First-principles data

1. AgZn2InS4 (space group #121), N atom occupying a S lattice site (N_{S}): HSE06 hybrid DFT E(0/-) - E_VBM 0.56 eV, E_CBM - E(0/-) 1.62 eV
2. Mn3.75Zr1.25Si3 (space group #193), random mixed crystal: r2SCAN meta-GGA enthalpy of mixing 107.8 meV per atom, regular-solution coefficient of the mixing energy 0.920 eV per shared site, total spin moment per atom 1.38 Bohr magnetons per atom, density ρ 5.70 g cm⁻³, excess volume relative to Vegard's law 4.1 %
3. Ca4MgSi2N6 (space group #70), missing Ca atom (v_{Ca}), 16g (0.12, 0.12, 0.47): r2SCAN with HSE06 band edges (remark: further charges may be stable) number of unpaired electrons (q = -1) 1, number of unpaired electrons (q = -2) 0.00
4. (110)-oriented HfMoO4 surface (space group #12), top layer O, then Mo, from the bulk band edges: r2SCAN+U ionization energy 6.19 eV
5. α-Al2O3, C atom occupying an O lattice site neighboring a Si atom occupying an Al lattice site (C_{O}–Si_{Al}): HSE06 hybrid DFT E(3+/2+) - E_VBM 2.25 eV, E_CBM - E(3+/2+) 5.85 eV, E(2+/+) - E_VBM 2.45 eV, E_CBM - E(2+/+) 5.65 eV, E(+/0) - E_VBM 3.09 eV, E_CBM - E(+/0) 5.02 eV
6. HfHSeI (space group #160): r2SCAN+rVV10 exfoliation energy 24.6 meV/Å², E_exf 71 meV per atom, exfoliation energy relative to a lower-energy bulk stacking 25.2 meV/Å², vacuum potential jump across the isolated layer 1.72 eV
7. (10-1)-oriented Y6BSe3S2 surface (space group #12), top layer Y, then Y4BSe3S2: r2SCAN meta-GGA displacement of surface yttrium atoms away from the middle of the slab -0.38 Å
8. Sc3S4 (space group C2/m), (001) surface, ending in S over Sc: r2SCAN meta-GGA half the trace of the surface stress tensor (tensile positive) 0.2 N/m
9. AgCd2InS4 (space group #121), missing Ag atom (v_{Ag}), under the most favorable growth conditions for the defect: r2SCAN+rVV10 with HSE06 band edges formation energy (charge +1, Fermi level at VBM) 1.65 eV, formation energy (charge 0, Fermi level at VBM) 1.63 eV, formation energy (charge -1, Fermi level at VBM) 1.73 eV
10. (10-11)-oriented Cs3W2Cl9 surface (space group #194), top layer Cl, then Cs: r2SCAN+U+rVV10 surface energy per unit area 0.25 J m-2
11. ordered Mg0.125Cd0.875Te (space group #216), Mg_{i} diffusion, ion charge: 2, path: the easiest: r2SCAN+rVV10 on a learned potential's paths barrier height for migration 0.65 eV
12. (100)-oriented EuB6 surface (space group #221), top layer Eu, then B: r2SCAN meta-GGA vacuum work function 2.79 eV; vs measured: EuB6 (Pm-3m): work function = 4.9 eV (thermionic constant term, thermionic emission)